Crystal  Case  Theory  Remark  Result
amorphous Ga-Zn oxide (Ga:Zn = 5:1)  O atom (neighbours Ga at 1.90 Å (which has 4 O), Ga at 1.95 Å (5 O), Ga at 2.01 Å (5 O), Zn at 2.03 Å (5 O)), defect-free, quenched sample 1, 1 eV broadening, energy scale calibrated to ZnO's measured peak  r²SCAN with half a core hole  such values missed their lab check; a learned potential made the glass  onset of the O K-edge absorption (where the cross-section reaches 0.25 Mb) 533.49 eV; centroid of the O K-edge absorption (over 528 to 548 eV) 539.54 eV; peak energy of the O K-edge absorption (1st of 3 peaks) 535.5 eV; peak energy of the O K-edge absorption (2nd of 3 peaks) 537.8 eV; peak energy of the O K-edge absorption (3rd of 3 peaks) 540.6 eV
amorphous Ga-Zn-O with Ga:Zn = 1:2  O atom (neighbours Ga at 1.88 Å (which has 4 O), Zn at 1.92 Å (4 O), Zn at 2.05 Å (4 O), Zn at 2.18 Å (5 O)), defect-free, melt-quenched sample 1, broadened by 1 eV, energy scale aligned to the experimental peak of ZnO  r²SCAN with half a core hole  such values missed their lab check; a learned potential made the glass  onset of the O K-edge absorption (where the cross-section reaches 0.25 Mb) 532.03 eV; centroid of the O K-edge absorption (over 528 to 548 eV) 539.10 eV; peak energy of the O K-edge absorption (1st of 3 peaks) 534.5 eV; peak energy of the O K-edge absorption (2nd of 3 peaks) 537.4 eV; peak energy of the O K-edge absorption (3rd of 3 peaks) 539.7 eV
melt-quenched amorphous InGaZnO4 (quench rate 270 K/ps)  O atom (neighbours Ga at 1.81 Å (which has 4 O), Zn at 1.95 Å (5 O), In at 2.14 Å (5 O)), defect-free, melt-quenched sample 6, broadened by 1 eV, energy scale aligned to the experimental peak of ZnO  r²SCAN with half a core hole  such values missed their lab check; a learned potential made the glass  onset of the O K-edge absorption (where the cross-section reaches 0.25 Mb) 531.71 eV; centroid of the O K-edge absorption (over 528 to 548 eV) 538.99 eV; peak energy of the O K-edge absorption (1st of 2 peaks) 535.0 eV; peak energy of the O K-edge absorption (2nd of 2 peaks) 539.9 eV